Compound	Symmetry	System	Theory	Work function φ [eV]	expt.
WReC2(11-20) surface	P6_3/mmc	-	DFT (r2SCAN)	4.5	-
LaPd5(21-31) surface	P6/mmm	-	DFT (r2SCAN)	4.3	-
Zr4V3CrAs4(201) surface	P2_1/m	-	DFT (r2SCAN)	3.6	-
Fe9Si(0001) surface	R-3m	-	DFT (r2SCAN)	4.6	-
Fe3CoAl4(110) surface	P4/mmm	-	DFT (r2SCAN)	4.6	-
Fe3Rh	Fm-3m	(331) surface	DFT (r2SCAN)	4.4	-
FeSiP3O11(11-20) surface	R-3c	-	r2SCAN+U	8.0	-
Ti2Fe3Al(10-10) surface	P6_3/mmc	-	DFT (r2SCAN)	4.1	-
Na5Ni5Al8O24(100) surface	Amm2	-	DFT (r2SCAN)	3.3	-
Zr4RuSi4(112) surface	C2/m	-	DFT (r2SCAN)	4.2	-
Ca2Ni2O5(010) surface	Pbam	-	DFT (r2SCAN)	5.3	-
FePtSi(101) surface	Pnma	-	DFT (r2SCAN)	4.8	-
Ta6ReAu(211) surface	Pm-3	-	DFT (r2SCAN)	4.1	-
BaCo8RuSi4(001) surface	I4/mcm	-	DFT (r2SCAN)	2.9	-
Hf2MnIr(110) surface	Fm-3m	no spin	DFT (r2SCAN)	4.4	-
ZrWN2(110) surface	Pnma	-	DFT (r2SCAN)	3.6	-
Ti4ON4(001) surface	Cmcm	-	DFT (r2SCAN)	4.1	-
Fe4SiAs3(11-20) surface	P6_3/mmc	-	DFT (r2SCAN)	4.9	-
Ni4N (tetranickel nitride)	Pm-3m	(111) facet	DFT (r2SCAN)	5.2	-
MnFe2Sb3(11-20) surface	P6_3/mcm	-	DFT (r2SCAN)	4.4	-
VMo(331) surface	Fd-3m	-	DFT (r2SCAN)	4.3	-
Mo4CH2(010) surface	Pbam	-	DFT (PBEsol)	4.2	-
Fe5Co2(10-10) surface	R-3m	-	DFT (r2SCAN)	4.1	-
Ni2Pd4CuAu	P4/mmm	(101) surface	DFT (r2SCAN)	4.8	-
VN	P-62m	(10-11) surface	DFT (r2SCAN)	4.2	VN (Fm-3m): work function 3.56 eV
Fe5Pt3(100) surface	I4/mmm	-	DFT (r2SCAN)	4.4	-
MnRu3(20-21) surface	P6_3/mmc	-	DFT (r2SCAN)	4.7	-
Sc3B4C	C2/m	(203) surface	DFT (r2SCAN)	3.7	-
SnGe	P21/m	(101) surface	DFT (r2SCAN)	4.4	-
IrMoO6(001) surface	P2_1/c	-	DFT (r2SCAN)	7.1	-
Cu2Au5Al(041) surface	Pbam	-	DFT (r2SCAN)	5.0	-
HfNiSi(210) surface	Pnma	no spin	DFT (r2SCAN)	4.4	-